Simulation summary

LAK on r2SCAN geometries gives an O atom (neighbours Ga at 1.82 Å (which has 4 O), Zn at 2.03 Å (3 O), In at 2.12 Å (5 O); 3.04 Å from the defect) at an O vacancy (charge +1; the missing O was bonded to 1 Ga and 2 Zn; nearest metals Ga at 1.5 Å, Zn at 1.8 Å, Zn at 2.1 Å, Zn at 3.4 Å and Ga at 3.6 Å) in underdense amorphous InGaZnO₄ of density 5.24 g/cm³ (remark: a learned potential made the glass; this form is never the stable one in HSE06) a spin-up minus spin-down s-electron count in the atomic PAW sphere of 0.009 electrons and a p contribution to the atom's net spin in its projector augmented-wave (PAW) sphere of 0.058 electrons.